Relaxed structures from a DFT study of interstitial Fe in MgZn7Se8 (F-43m)

They can include metastable forms and reference structures, such as a clean host or a free molecule. Learned potentials proposed many of the starting structures, and made any amorphous part.

A periodic cell (FeMg8Se64Zn56, atomic moments summing to 2.1 μB), relaxed in r2SCAN:
129
Lattice="-11.4043 0 11.4043 0 11.4043 11.4043 -11.4043 11.4043 0" pbc="T T T"
Zn -8.533 8.613 0.08
Zn -0.007 2.855 2.846
Zn -5.713 8.55 2.842
Zn -5.689 2.866 2.857
Zn -8.531 5.782 2.888
Zn -11.535 8.696 2.988
Se -4.284 4.295 4.273
Se -7.106 7.156 4.326
Se -9.971 10.011 4.308
Se -12.845 12.837 4.275
Zn -2.873 2.853 5.697
Mg -11.383 5.701 5.68
Zn -5.698 5.711 5.727
Mg -0.01 5.691 5.693
Zn -8.555 8.559 5.729
Zn -11.43 11.423 5.719
Zn -8.564 14.237 5.68
Se -7.131 4.274 7.129
Se -4.267 7.136 7.131
Se -12.848 9.975 7.135
Se -9.986 12.822 7.122
Se -12.879 15.64 7.149
Se -9.952 7.159 7.163
Se -7.151 9.947 7.159
Se -15.666 12.858 7.155
Zn -2.863 5.699 8.542
Zn -14.278 11.4 8.55
Zn -8.562 11.387 8.534
Zn -11.432 14.231 8.528
Zn -8.559 0.001 8.556
Zn -5.709 2.856 8.552
Zn -8.553 5.706 8.552
Zn -17.093 8.567 8.561
Zn -11.411 8.552 8.551
Zn -5.698 8.556 8.554
Zn -11.387 19.946 8.57
Se -7.157 7.159 9.942
Se -9.95 9.941 9.939
Se -12.877 12.847 9.938
Se -7.119 12.794 9.936
Se -15.653 15.645 9.942
Se -9.978 4.274 9.974
Se -12.833 7.125 9.973
Se -15.69 9.976 9.996
Se -4.267 9.977 9.973
Se -18.536 12.834 9.974
Se -9.996 15.655 9.954
Se -12.851 18.522 9.956
Zn -8.564 14.184 11.345
Zn -8.555 2.855 11.402
Mg -17.031 5.697 11.391
Zn -11.406 5.701 11.398
Mg -5.702 5.7 11.403
Zn -2.852 8.544 11.398
Zn -14.245 8.555 11.408
Zn -8.554 8.551 11.396
Zn -17.103 11.435 11.408
Mg -11.412 11.395 11.395
Zn -5.703 11.398 11.395
Zn -14.268 14.243 11.394
Zn -11.452 17.08 11.381
Mg -11.388 22.792 11.402
Fe -8.433 17.629 11.894
Se -7.152 15.598 12.746
Se -12.833 4.273 12.826
Se -9.978 7.123 12.824
Se -7.129 9.971 12.823
Se -15.674 12.833 12.835
Se -4.291 12.844 12.818
Se -9.952 12.851 12.848
Se -12.854 15.652 12.821
Se -15.631 7.17 12.868
Se -12.859 9.944 12.864
Se -18.508 10.034 12.858
Se -21.357 12.866 12.86
Se -18.564 15.644 12.86
Se -15.647 18.564 12.86
Se -10.274 18.588 12.902
Se -12.907 21.387 12.86
Zn -8.555 5.699 14.249
Zn -8.555 11.403 14.243
Zn -11.385 14.276 14.239
Zn -14.254 17.105 14.242
Zn -14.246 5.712 14.251
Zn -11.401 8.552 14.251
Zn -5.702 8.554 14.252
Zn -19.957 11.437 14.259
Zn -14.247 11.41 14.257
Zn -2.887 11.433 14.259
Zn -17.102 14.26 14.253
Se -12.858 7.162 15.646
Se -15.636 9.943 15.642
Se -7.165 12.873 15.63
Se -21.354 15.643 15.641
Se -9.913 15.659 15.626
Se -9.972 9.975 15.676
Se -12.809 12.836 15.67
Se -18.553 12.863 15.651
Se -15.673 15.677 15.677
Se -18.534 18.526 15.674
Se -12.905 18.563 15.685
Se -15.661 21.354 15.652
Zn -8.559 8.542 17.101
Zn -14.246 8.562 17.106
Mg -17.093 11.4 17.102
Zn -11.401 11.405 17.104
Mg -5.725 11.402 17.104
Zn -14.24 14.257 17.099
Zn -8.557 14.263 17.099
Zn -17.111 17.098 17.096
Zn -14.291 19.963 17.13
Se -12.811 9.969 18.54
Se -9.972 12.828 18.528
Se -18.528 15.637 18.495
Se -12.843 15.65 18.547
Se -15.7 18.521 18.544
Se -15.63 12.858 18.555
Se -21.361 18.551 18.553
Se -18.574 21.333 18.574
Zn -17.094 14.25 19.946
Zn -19.97 17.05 19.885
Zn -14.241 17.101 19.94
Zn -14.241 11.405 19.953
Zn -11.402 14.256 19.951
Se -12.842 12.85 21.349
Se -15.612 15.625 21.323
Se -18.551 18.45 21.289
Se -21.32 21.335 21.361
Zn -14.242 14.247 22.796

A periodic cell (FeMg4Se32Zn28, atomic moments summing to 2.1 μB), relaxed in r2SCAN:
65
Lattice="0 11.4043 0 -11.4043 0 0 0 0 11.4043" pbc="T T T"
Zn -11.342 5.732 0.039
Zn -8.535 8.532 0.001
Zn -2.832 8.567 0.039
Fe -2.358 6.105 0.303
Se -4.319 1.402 1.406
Se -1.448 4.121 1.417
Se -7.19 4.217 1.44
Se -4.391 7.153 1.444
Se -7.144 9.987 1.422
Se -9.958 1.461 1.451
Se -9.941 7.147 1.452
Se -1.47 9.98 1.471
Zn -8.574 0.008 2.843
Zn -2.872 0.025 2.839
Zn -5.698 2.869 2.832
Zn -8.521 5.706 2.842
Zn -2.811 5.767 2.815
Zn -0.029 8.553 2.837
Zn -11.356 2.81 2.925
Zn -5.747 8.614 2.908
Se -7.166 1.47 4.219
Se -9.936 4.269 4.241
Se -4.259 4.302 4.227
Se -4.236 9.96 4.25
Se -1.446 1.425 4.273
Se -7.132 7.133 4.282
Se -1.467 7.185 4.258
Se -9.995 9.987 4.261
Mg -5.721 0.01 5.693
Zn -0.021 0.004 5.682
Zn -8.569 2.836 5.689
Zn -2.884 2.855 5.67
Zn -5.708 5.674 5.671
Mg -0.018 5.709 5.698
Zn -2.877 8.54 5.721
Zn -8.573 8.562 5.682
Se -9.998 1.428 7.115
Se -4.255 1.461 7.147
Se -1.474 4.221 7.122
Se -7.148 4.271 7.106
Se -4.318 7.114 7.104
Se -9.955 7.174 7.139
Se -7.175 9.946 7.147
Se -1.439 9.99 7.102
Zn -5.743 2.826 8.533
Zn -0.028 2.854 8.542
Zn -8.588 5.691 8.526
Zn -2.887 5.667 8.486
Zn -5.722 8.544 8.542
Zn -11.346 8.644 8.498
Zn -8.574 11.401 8.531
Zn -2.885 11.379 8.534
Se -1.43 7.142 9.788
Se -1.475 1.428 9.901
Se -4.265 4.222 9.926
Se -7.193 7.152 9.905
Se -7.15 1.408 9.966
Se -10 4.279 9.971
Se -9.934 9.954 9.965
Se -4.28 9.95 9.975
Mg -0.019 0.011 11.399
Zn -8.582 2.838 11.38
Zn -2.885 2.767 11.365
Mg -5.776 5.671 11.361
Zn -5.72 11.373 11.381

A periodic cell (FeMg8Se64Zn56, charge +1, atomic moments summing to 2.9 μB), relaxed in r2SCAN:
129
Lattice="-11.4043 0 11.4043 0 11.4043 11.4043 -11.4043 11.4043 0" pbc="T T T"
Zn -2.861 2.857 0.007
Zn -8.538 8.535 0.008
Zn -8.542 5.71 2.834
Zn -8.542 11.402 2.869
Zn -11.41 14.26 2.878
Se -4.236 4.263 4.255
Se -7.119 7.141 4.263
Se -9.976 9.974 4.271
Se -12.828 12.82 4.278
Zn -5.552 5.815 5.591
Zn -8.544 8.572 5.697
Zn -11.394 11.406 5.703
Zn -14.216 14.261 5.7
Zn -8.546 14.254 5.708
Se -7.19 4.433 6.973
Se -4.237 7.15 7.143
Se -9.981 7.197 7.137
Se -12.828 9.975 7.12
Se -15.607 12.84 7.144
Se -9.971 12.827 7.128
Se -7.156 9.947 7.159
Se -12.846 15.644 7.165
Fe -7.962 2.837 8.524
Zn -8.586 5.805 8.536
Zn -2.862 11.401 8.549
Zn -14.264 5.707 8.558
Zn -17.098 8.533 8.563
Zn -11.412 8.579 8.558
Zn -5.702 8.569 8.552
Zn -14.215 11.396 8.561
Zn -8.547 11.409 8.552
Zn -16.929 14.231 8.577
Zn -11.386 14.254 8.557
Zn -14.216 17.11 8.551
Zn -8.545 17.101 8.557
Zn -11.407 19.931 8.551
Se -9.963 4.242 9.946
Se -7.157 7.166 9.944
Se -9.939 9.948 9.942
Se -12.846 12.86 9.95
Se -12.815 7.12 9.972
Se -15.639 9.95 9.974
Se -4.274 9.976 9.978
Se -7.124 12.831 9.977
Se -15.607 15.663 9.968
Se -9.971 15.68 9.982
Se -12.827 18.531 9.99
Se -18.589 12.686 10.131
Mg -17.093 5.697 11.406
Zn -11.413 5.722 11.425
Mg -5.711 5.7 11.403
Zn -14.219 8.534 11.424
Zn -8.55 8.567 11.403
Zn -2.858 8.553 11.409
Mg -11.389 11.399 11.407
Zn -5.702 11.409 11.401
Zn -14.215 14.248 11.416
Zn -8.547 14.257 11.401
Zn -11.394 17.106 11.405
Mg -11.418 22.798 11.414
Zn -16.957 11.291 11.52
Zn -19.992 14.249 11.511
Se -12.813 4.265 12.825
Se -9.96 7.12 12.828
Se -18.52 9.963 12.847
Se -7.124 9.98 12.828
Se -4.275 12.829 12.833
Se -12.827 15.688 12.835
Se -9.976 18.536 12.835
Se -15.631 7.152 12.863
Se -12.838 9.941 12.87
Se -21.382 12.84 12.899
Se -15.641 12.836 12.86
Se -9.94 12.864 12.858
Se -18.558 15.645 12.875
Se -7.155 15.649 12.862
Se -15.658 18.562 12.86
Se -12.874 21.344 12.869
Zn -14.216 5.713 14.243
Zn -8.551 11.407 14.242
Zn -11.413 14.248 14.23
Zn -5.7 14.26 14.241
Zn -17.072 8.553 14.258
Zn -11.383 8.551 14.261
Zn -5.704 8.555 14.255
Zn -14.219 11.388 14.277
Zn -2.857 11.402 14.258
Zn -17.103 14.252 14.275
Zn -19.953 17.105 14.272
Zn -14.262 17.114 14.253
Zn -11.41 19.96 14.256
Se -7.156 12.863 15.641
Se -9.98 15.67 15.608
Se -12.872 18.57 15.642
Se -15.657 21.352 15.65
Se -12.837 7.159 15.652
Se -15.629 9.945 15.658
Se -9.958 9.979 15.69
Se -12.813 12.833 15.691
Se -18.557 12.857 15.654
Se -21.342 15.643 15.654
Se -15.675 15.679 15.68
Se -18.524 18.528 15.685
Zn -8.582 14.276 16.999
Zn -14.215 8.567 17.1
Mg -17.095 11.401 17.109
Zn -11.409 11.382 17.09
Mg -5.711 11.404 17.109
Zn -14.265 14.251 17.103
Mg -22.792 17.102 17.11
Zn -17.104 17.102 17.112
Mg -11.42 17.114 17.097
Zn -19.951 19.941 17.113
Zn -14.261 19.962 17.101
Se -12.81 9.983 18.545
Se -18.527 15.676 18.536
Se -15.675 18.532 18.533
Se -15.645 12.861 18.565
Se -9.959 12.864 18.57
Se -12.88 15.659 18.553
Se -21.342 18.557 18.571
Se -18.554 21.336 18.571
Zn -17.103 14.255 19.958
Zn -11.499 14.254 19.959
Zn -19.98 22.701 19.976
Se -15.642 15.645 21.349
Se -12.881 12.848 21.366
Se -18.556 18.557 21.358
Se -21.378 21.312 21.375

A periodic cell (FeMg8Se64Zn56, charge +1, atomic moments summing to 2.9 μB), relaxed in r2SCAN with forces of up to 0.10 eV/Å left:
129
Lattice="-11.4043 0 11.4043 0 11.4043 11.4043 -11.4043 11.4043 0" pbc="T T T"
Zn -2.854 2.856 0.012
Mg -11.4 11.399 0.011
Zn -5.776 8.488 2.75
Zn -5.702 2.853 2.849
Zn -8.532 5.721 2.83
Zn -11.4 8.561 2.849
Zn -2.855 5.687 2.856
Zn -14.254 11.406 2.855
Zn -8.569 11.412 2.858
Zn -11.408 14.252 2.856
Se -4.275 4.267 4.278
Se -7.125 7.131 4.281
Se -9.979 9.98 4.279
Se -12.832 12.828 4.279
Mg -5.697 0.001 5.699
Zn -8.541 2.852 5.698
Mg -11.393 5.72 5.695
Zn -5.708 5.679 5.698
Zn -14.249 8.564 5.698
Zn -8.564 8.56 5.707
Zn -11.408 11.407 5.704
Mg -5.775 11.395 5.727
Zn -14.256 14.248 5.706
Zn -8.561 14.257 5.704
Mg -11.398 17.086 5.71
Zn -2.874 8.408 5.755
Se -7.136 4.273 7.135
Se -12.83 9.979 7.13
Se -9.978 12.829 7.129
Se -4.306 7.076 7.185
Se -9.942 7.163 7.165
Se -7.186 9.934 7.194
Se -15.651 12.86 7.162
Se -12.863 15.638 7.165
Zn -17.104 8.567 8.548
Zn -14.254 11.41 8.546
Zn -5.7 2.849 8.551
Zn -11.402 2.861 8.568
Zn -14.261 5.744 8.573
Zn -8.559 5.705 8.561
Zn -11.403 8.561 8.551
Zn -5.72 8.553 8.579
Zn -19.941 11.409 8.554
Zn -8.572 11.412 8.566
Zn -2.855 11.406 8.646
Zn -11.401 14.255 8.551
Zn -14.242 17.073 8.576
Zn -11.36 19.915 8.583
Se -12.86 12.861 9.945
Se -9.98 4.279 9.992
Se -12.824 7.142 9.99
Se -7.172 7.158 9.963
Se -9.95 9.945 9.954
Se -15.678 9.986 9.977
Se -4.29 9.972 10.002
Se -18.536 12.838 9.981
Se -7.107 12.832 9.956
Se -15.652 15.636 9.959
Se -9.968 15.684 9.961
Se -12.833 18.536 9.976
Zn -11.41 5.707 11.415
Zn -14.258 8.562 11.39
Zn -8.563 8.559 11.415
Zn -17.111 11.409 11.385
Mg -11.409 11.405 11.394
Zn -5.709 11.417 11.42
Zn -19.959 14.26 11.416
Zn -14.245 14.253 11.39
Zn -8.522 14.276 11.371
Mg -17.108 17.104 11.411
Zn -11.377 17.128 11.382
Zn -14.252 19.961 11.419
Se -12.834 4.273 12.837
Se -9.987 7.133 12.845
Se -15.635 7.152 12.849
Se -18.546 9.995 12.815
Se -7.13 9.981 12.833
Se -15.693 12.843 12.827
Se -4.275 12.831 12.835
Se -9.91 12.854 12.82
Se -12.832 15.71 12.799
Se -9.97 18.544 12.825
Se -12.861 9.944 12.863
Se -21.352 12.864 12.866
Se -7.149 15.649 12.856
Se -18.567 15.651 12.876
Se -15.649 18.567 12.861
Se -12.862 21.35 12.867
Zn -11.255 14.395 14.091
Zn -14.275 11.403 14.152
Zn -8.558 5.708 14.264
Zn -11.407 8.555 14.27
Zn -5.697 8.563 14.256
Zn -8.534 11.417 14.254
Zn -17.117 14.27 14.273
Zn -14.245 17.136 14.252
Se -18.567 12.864 15.649
Se -7.158 12.865 15.648
Se -21.348 15.641 15.648
Se -9.916 15.675 15.646
Se -12.855 18.571 15.648
Se -15.644 21.351 15.648
Se -12.856 7.144 15.656
Se -15.718 9.833 15.722
Se -9.976 9.991 15.676
Se -12.706 13.062 15.703
Se -15.692 15.719 15.673
Se -18.535 18.546 15.677
Fe -14.056 11.389 16.624
Zn -8.543 8.568 17.104
Zn -11.331 11.432 17.107
Zn -14.236 14.422 17.128
Zn -17.113 17.142 17.111
Se -12.865 9.984 18.541
Se -15.58 12.835 18.512
Se -18.521 15.679 18.52
Se -15.677 18.548 18.534
Se -21.342 18.567 18.549
Se -9.964 12.845 18.552
Se -12.837 15.707 18.611
Se -18.563 21.358 18.563
Zn -17.102 14.273 19.946
Zn -19.943 17.115 19.949
Se -15.637 15.639 21.334
Se -18.555 18.569 21.342
Se -21.351 21.357 21.34
Se -12.852 12.871 21.369
Mg -17.101 17.098 22.79
Zn -19.958 19.957 22.789

A periodic cell (FeMg4Se32Zn28, charge +1, atomic moments summing to 2.8 μB), relaxed in r2SCAN with forces of up to 0.25 eV/Å left:
65
Lattice="0 11.4043 0 -11.4043 0 0 0 0 11.4043" pbc="T T T"
Mg -0.116 0.042 0.006
Zn -8.548 8.589 0.131
Se -9.967 1.44 1.406
Se -4.29 1.424 1.394
Se -7.191 4.217 1.412
Se -1.442 4.265 1.381
Se -9.996 7.107 1.407
Se -4.273 7.14 1.398
Se -1.501 9.922 1.432
Se -7.093 10.006 1.443
Zn -8.577 0.013 2.82
Zn -5.726 2.836 2.813
Zn -0.03 2.815 2.794
Zn -8.571 5.663 2.813
Zn -2.895 5.673 2.789
Zn -5.679 8.533 2.823
Zn -0.032 8.539 2.809
Zn -2.884 11.393 2.822
Se -1.449 1.409 4.237
Se -7.191 1.46 4.213
Se -9.961 4.194 4.179
Se -4.298 4.255 4.234
Se -7.111 7.086 4.203
Se -1.519 7.161 4.168
Se -4.255 9.93 4.226
Se -10.016 9.986 4.213
Mg -0.19 5.534 5.521
Zn -8.617 8.474 5.506
Mg -5.75 11.379 5.642
Zn -8.579 2.841 5.676
Zn -2.909 2.799 5.661
Zn -5.713 5.671 5.665
Zn -2.865 8.539 5.673
Zn -0.03 11.396 5.667
Se -10.044 7.002 6.898
Se -9.992 1.407 7.094
Se -4.305 1.422 7.119
Se -1.519 4.174 7.137
Se -7.144 4.272 7.095
Se -4.276 7.105 7.083
Se -7.217 9.868 7.128
Se -1.443 9.977 7.1
Fe -8.943 8.409 8.42
Zn -8.557 0.05 8.533
Zn -2.88 0.011 8.51
Zn -5.717 2.847 8.516
Zn -0.01 2.829 8.519
Zn -8.59 5.655 8.509
Zn -2.869 5.677 8.514
Zn -5.61 8.553 8.52
Zn -0.088 8.554 8.532
Se -7.125 1.427 9.946
Se -1.501 1.473 9.895
Se -4.27 4.243 9.903
Se -10 4.27 9.94
Se -1.448 7.11 9.942
Se -7.178 7.214 9.923
Se -9.937 10.006 10.029
Se -4.271 9.991 9.952
Zn -5.707 0.005 11.373
Zn -8.58 2.83 11.363
Zn -2.887 2.854 11.373
Mg -5.733 5.666 11.372
Zn -0.024 5.689 11.371
Zn -2.876 8.534 11.372

A periodic cell (FeMg8Se64Zn56, charge +3, atomic moments summing to 4.4 μB), relaxed in r2SCAN:
129
Lattice="-11.4043 0 11.4043 0 11.4043 11.4043 -11.4043 11.4043 0" pbc="T T T"
Mg -5.701 5.698 0.002
Zn -8.548 11.405 2.896
Zn -11.405 14.26 2.897
Se -4.261 4.251 4.263
Se -7.156 7.141 4.261
Se -9.988 9.978 4.274
Se -12.831 12.821 4.276
Zn -5.509 5.899 5.509
Zn -8.55 8.602 5.7
Zn -11.399 11.412 5.708
Mg -5.702 11.4 5.705
Zn -14.211 14.261 5.701
Zn -8.55 14.255 5.721
Mg -11.403 17.102 5.703
Se -9.97 7.196 7.135
Se -12.832 9.978 7.119
Se -15.613 12.838 7.139
Se -9.978 12.829 7.128
Se -7.155 4.247 7.158
Se -4.259 7.141 7.156
Se -7.164 9.956 7.166
Se -12.851 15.643 7.166
Zn -2.894 11.405 8.549
Zn -11.404 19.914 8.548
Fe -8.55 2.848 8.554
Zn -8.552 5.908 8.554
Zn -11.406 8.602 8.556
Zn -5.699 8.601 8.551
Zn -14.21 11.405 8.559
Zn -8.552 11.425 8.554
Zn -16.907 14.257 8.556
Zn -11.386 14.256 8.555
Zn -5.718 14.256 8.554
Zn -14.209 17.109 8.551
Zn -8.552 17.091 8.554
Se -9.94 9.956 9.942
Se -12.848 12.863 9.946
Se -9.948 4.248 9.951
Se -12.845 7.142 9.952
Se -7.133 7.195 9.973
Se -15.664 9.961 9.955
Se -4.272 9.978 9.988
Se -7.126 12.829 9.98
Se -18.56 12.858 9.951
Se -15.611 15.671 9.973
Se -9.978 15.68 9.979
Se -12.829 18.534 9.989
Zn -14.254 8.553 11.422
Zn -8.554 8.601 11.407
Mg -11.401 11.4 11.404
Zn -5.705 11.412 11.399
Zn -14.209 14.249 11.407
Zn -8.553 14.256 11.387
Zn -2.894 14.26 11.407
Mg -17.089 17.119 11.42
Zn -11.399 17.102 11.399
Zn -8.548 19.914 11.405
Zn -14.254 19.961 11.413
Mg -11.415 22.795 11.418
Zn -11.6 5.902 11.604
Zn -16.901 11.2 11.61
Zn -19.958 14.26 11.606
Se -12.844 4.251 12.847
Se -9.947 7.142 12.849
Se -18.558 9.962 12.844
Se -7.116 9.978 12.833
Se -4.274 12.821 12.832
Se -15.662 12.852 12.848
Se -12.831 15.687 12.833
Se -9.988 18.534 12.83
Se -15.647 7.161 12.865
Se -12.861 9.941 12.867
Se -21.372 12.838 12.897
Se -9.942 12.863 12.851
Se -7.164 15.643 12.853
Se -18.537 15.671 12.899
Se -15.642 18.57 12.867
Se -12.865 21.348 12.866
Zn -8.556 11.405 14.211
Zn -11.405 14.25 14.21
Zn -5.7 14.26 14.212
Zn -8.551 17.109 14.209
Zn -14.255 5.723 14.257
Zn -17.093 8.554 14.256
Zn -11.415 8.553 14.258
Zn -14.253 11.387 14.258
Zn -17.103 14.249 14.301
Zn -19.958 17.109 14.303
Zn -14.254 17.117 14.256
Zn -17.096 19.961 14.256
Zn -11.413 19.961 14.255
Zn -14.254 22.804 14.255
Se -12.86 7.16 15.649
Se -15.646 9.94 15.647
Se -7.136 12.837 15.616
Se -9.97 15.671 15.612
Se -12.865 18.569 15.645
Se -15.641 21.348 15.644
Se -9.949 9.962 15.668
Se -18.564 12.863 15.662
Se -12.844 12.853 15.666
Se -21.344 15.642 15.66
Se -15.676 15.687 15.679
Se -18.519 18.533 15.682
Zn -11.606 11.2 16.903
Zn -8.553 14.257 16.907
Zn -14.255 8.552 17.091
Zn -14.299 14.25 17.106
Zn -17.109 17.101 17.113
Mg -11.416 17.119 17.093
Zn -19.96 19.914 17.107
Zn -14.254 19.96 17.098
Mg -17.09 22.794 17.094
Se -18.53 15.68 18.533
Se -12.897 15.671 18.539
Se -15.679 18.534 18.524
Se -18.54 21.316 18.543
Se -12.843 9.961 18.558
Se -15.659 12.864 18.567
Se -9.948 12.858 18.562
Se -21.347 18.552 18.567
Zn -11.604 14.261 19.961
Zn -14.3 17.109 19.96
Zn -17.105 19.915 19.964
Zn -19.958 22.612 19.956
Se -15.656 15.644 21.347
Se -18.565 18.552 21.349
Se -12.894 12.838 21.374
Se -21.372 21.316 21.373

A periodic cell (FeMg4Se32Zn28, charge +3, net moment 5 μB), relaxed in HSE06:
65
Lattice="0 11.4043 0 -11.4043 0 0 0 0 11.4043" pbc="T T T"
Zn -5.714 0.009 0.011
Mg -0.002 0.008 0.022
Zn -0.012 5.716 0.01
Se -4.261 1.42 1.407
Se -1.416 4.263 1.407
Se -10.005 7.167 1.406
Se -7.162 10.008 1.406
Se -9.943 1.476 1.477
Se -7.099 4.325 1.503
Se -4.314 7.11 1.507
Se -1.474 9.947 1.469
Zn -2.866 0.003 2.848
Zn -8.56 0.012 2.856
Zn -5.703 2.674 2.859
Zn -0.007 2.865 2.852
Zn -8.752 5.723 2.854
Fe -5.709 5.715 2.891
Zn -2.678 5.69 2.865
Zn -0.02 8.559 2.853
Zn -5.731 8.748 2.859
Se -1.421 1.422 4.25
Se -7.192 1.455 4.272
Se -9.969 4.232 4.268
Se -4.318 4.319 4.263
Se -7.106 7.109 4.26
Se -1.454 7.188 4.267
Se -10.004 10.003 4.251
Se -4.234 9.969 4.264
Mg -5.705 0.012 5.69
Zn -0.013 0.006 5.72
Zn -8.582 2.845 5.731
Mg -0.005 5.714 5.69
Zn -2.852 8.573 5.725
Zn -2.667 2.662 5.896
Zn -5.717 5.711 5.922
Zn -8.757 8.756 5.892
Se -9.992 1.434 7.136
Se -1.437 9.988 7.133
Se -4.276 1.439 7.174
Se -7.165 4.26 7.163
Se -1.438 4.278 7.164
Se -9.982 7.147 7.171
Se -4.263 7.164 7.16
Se -7.143 9.986 7.164
Zn -8.576 0.013 8.563
Zn -5.703 2.857 8.556
Zn -0.006 2.851 8.567
Zn -8.567 5.724 8.56
Zn -2.857 5.703 8.552
Zn -5.726 8.569 8.557
Zn -0.018 8.576 8.566
Zn -2.851 11.4 8.572
Se -4.219 4.224 9.924
Se -7.2 7.203 9.931
Se -7.113 1.431 9.973
Se -1.451 1.452 9.955
Se -9.992 4.316 9.975
Se -1.431 7.117 9.974
Se -9.968 9.971 9.951
Se -4.313 9.991 9.977
Zn -8.707 2.717 11.241
Mg -5.703 5.718 11.2
Zn -2.732 8.691 11.255
Zn -2.84 2.838 11.387
Zn -8.584 8.585 11.389

A periodic cell (FeMg4Se32Zn28, charge +2, net moment 4 μB), relaxed in HSE06:
65
Lattice="0 11.4043 0 -11.4043 0 0 0 0 11.4043" pbc="T T T"
Zn -5.715 0.009 0.003
Mg -0.004 0.009 0.014
Zn -0.011 5.715 0.002
Se -4.267 1.417 1.412
Se -1.414 4.272 1.415
Se -10.007 7.159 1.412
Se -7.155 10.01 1.414
Se -9.946 1.47 1.468
Se -7.148 4.274 1.46
Se -4.265 7.157 1.465
Se -1.47 9.947 1.457
Zn -5.723 2.714 2.845
Zn -8.707 5.7 2.842
Zn -5.707 8.703 2.849
Zn -2.86 11.403 2.847
Zn -8.56 0.014 2.86
Zn -0.006 2.86 2.853
Fe -5.714 5.71 2.935
Zn -2.717 5.718 2.852
Zn -0.02 8.561 2.853
Se -1.425 1.425 4.257
Se -7.184 1.452 4.275
Se -9.971 4.235 4.269
Se -4.271 4.274 4.289
Se -7.148 7.151 4.282
Se -1.449 7.185 4.272
Se -10.003 10.003 4.261
Se -4.235 9.972 4.267
Mg -5.706 0.009 5.699
Zn -0.016 0.011 5.715
Zn -8.578 2.846 5.729
Mg -0.002 5.713 5.7
Zn -2.851 8.573 5.726
Zn -2.723 2.715 5.837
Zn -8.716 8.711 5.843
Zn -5.714 5.711 5.864
Se -9.993 1.433 7.135
Se -1.434 9.991 7.134
Se -4.271 1.447 7.17
Se -7.158 4.267 7.155
Se -1.445 4.27 7.159
Se -9.975 7.154 7.171
Se -4.268 7.159 7.153
Se -7.154 9.979 7.161
Zn -8.573 0.011 8.561
Zn -2.853 0.005 8.567
Zn -5.707 2.861 8.559
Zn -0.012 2.854 8.563
Zn -8.561 5.722 8.563
Zn -2.86 5.703 8.551
Zn -5.727 8.563 8.556
Zn -0.016 8.573 8.565
Se -4.231 4.235 9.933
Se -7.186 7.19 9.942
Se -7.125 1.433 9.972
Se -1.458 1.459 9.956
Se -9.991 4.305 9.97
Se -1.433 7.125 9.971
Se -9.962 9.965 9.955
Se -4.304 9.991 9.969
Zn -8.656 2.773 11.297
Mg -5.703 5.715 11.284
Zn -2.787 8.641 11.301
Zn -2.848 2.849 11.398
Zn -8.576 8.576 11.4

A periodic cell (FeMg4Se32Zn28, charge +1, net moment 3 μB), relaxed in HSE06:
65
Lattice="0 11.4043 0 -11.4043 0 0 0 0 11.4043" pbc="T T T"
Mg 0 0.012 0.01
Se -4.267 1.405 1.382
Se -1.408 4.269 1.385
Se -10.019 7.159 1.386
Se -7.16 10.019 1.389
Se -9.952 1.472 1.469
Se -7.132 4.29 1.477
Se -4.279 7.145 1.476
Se -1.464 9.955 1.457
Zn -2.861 0.008 2.845
Zn -5.695 2.754 2.822
Zn -8.666 5.729 2.822
Zn -2.767 5.686 2.828
Zn -5.736 8.663 2.826
Zn -8.567 0.007 2.86
Zn -0.016 2.863 2.853
Zn -0.017 8.559 2.852
Fe -5.698 5.723 3.339
Se -7.169 1.458 4.248
Se -4.157 4.146 4.231
Se -9.967 4.255 4.246
Se -1.461 7.166 4.245
Se -7.274 7.27 4.228
Se -4.254 9.969 4.242
Se -1.431 1.432 4.275
Se -9.996 9.992 4.272
Mg -5.706 0.016 5.691
Zn -0.014 0.006 5.702
Zn -8.567 2.858 5.69
Mg -0.007 5.716 5.691
Zn -2.865 8.561 5.686
Zn -2.754 2.756 5.845
Zn -5.718 5.703 5.824
Zn -8.667 8.667 5.838
Se -9.986 1.442 7.114
Se -7.154 4.27 7.14
Se -4.275 7.148 7.131
Se -1.444 9.983 7.114
Se -4.269 1.436 7.181
Se -1.428 4.273 7.176
Se -9.985 7.155 7.182
Se -7.15 9.992 7.175
Zn -2.863 5.706 8.55
Zn -8.573 0.033 8.56
Zn -11.39 2.852 8.566
Zn -5.71 2.862 8.559
Zn -8.563 5.716 8.563
Zn -5.722 8.558 8.553
Zn -0.034 8.573 8.562
Zn -2.854 11.388 8.566
Se -1.449 1.45 9.94
Se -4.246 4.249 9.937
Se -7.176 7.177 9.942
Se -9.968 9.971 9.936
Se -7.138 1.457 9.978
Se -9.968 4.287 9.981
Se -1.454 7.137 9.973
Se -4.29 9.97 9.973
Mg -5.705 5.716 11.346
Zn -5.717 0.006 11.374
Zn -8.582 2.842 11.398
Zn -2.847 2.844 11.379
Zn -0.013 5.713 11.375
Zn -8.579 8.576 11.386
Zn -2.84 8.584 11.386
